Calculated properties

## La on amorphous Al2O3
r²SCAN with HSE06 band edges results
remark: a learned potential made the glass; doubtful
φBp: 4.90 eV